HSE06 run on BaCa2Br6 (P-31m), (11-20) surface, 3.7 Å film finished: computed band gap = 5.22 eV
HSE06 run on VSe (Cmcm), point defect Mo_V, substitution level 1/16 (remark: doubtful) finished: computed widest gap near the Fermi level = 1.330 eV
PBEsol run on Sr2PbS3 (C2/c) finished: volume = 26.4 Å³ per atom
PBEsol run on Al2Rh3Mo (P4/mmm) finished: elastic constant C33 = 354.4 GPa, elastic constant C44 = 159.6 GPa, Poisson's ratio (Hill average) = 0.263, longitudinal speed of sound in a polycrystal = 6.681 km/s, transverse speed of sound in a polycrystal = 3.788 km/s, elastic Debye temperature = 526.8 K
vdW-DF3-opt1 run on Ga5CoSr (P4/mmm), point defect Ge_Ga (12-fold site), substitution level 1/20 (remark: doubtful: it includes the strain energy of another functional's geometry) finished: substitution energy = -0.07 eV
HSE06 run on Sn2In3RhLa3 (10-10) (P-62m), 19.9 Å slab finished: density of states within about 0.2 eV of the Fermi level = 0.366 states/eV per atom
PBEsol run on Al2BaS4 (I422) finished: lowest optical phonon at the zone centre (negative if imaginary) = 45.68 cm⁻¹
HSE06 run on Cu3Sc3SiGe2 (P31m), point defect Au_Cu, substitution level 1/9 finished: substitution energy = -0.22 eV
SCAN run on BiScCd (P4/nmm) finished: density of states within about 0.4 eV of the Fermi level = 0.463 states/eV per atom
HSE06 run on Sc2Nb3C4 (C2/m) finished: computed band gap = 0.00 eV
r2SCAN+rVV10 run on CrLiBr4 (P2/m), nanosheet, N = 3 layers finished: mean distance to the nearest neighbour = 2.531 Å, height between the outermost atoms = 15.04 Å, mean spacing of the layers = 6.071 Å
PBEsol run on Au5Ta (Amm2) finished: formation energy = -0.01 eV per atom
PBEsol+DMFT run on eta-Mn3N2 (101), 10.9 Å slab (remark: not the ground state) finished: largest lasting moment of a d shell in the paramagnet = 4.589 μB, largest instantaneous moment of a d shell = 4.637 μB
r²SCAN run on SnPO3F (P21/c) (remark: doubtful: it includes the strain energy of another functional's geometry) finished: formation energy = -2.24 eV per atom
r2SCAN+D3(BJ) run on MoW2ZrSe3S5 (Pm) finished: density = 6.614 g/cm³, mean distance to the nearest neighbour = 2.455 Å, lattice constant a = 5.753 Å, lattice constant b = 3.294 Å, lattice constant c = 12.61 Å, β of the conventional cell = 90.05 °
r²SCAN run on Zn2Ag3Mg3 (100) (Immm), 8.3 Å slab (remark: doubtful) finished: density of states within about 0.2 eV of the Fermi level = 0.220 states/eV per atom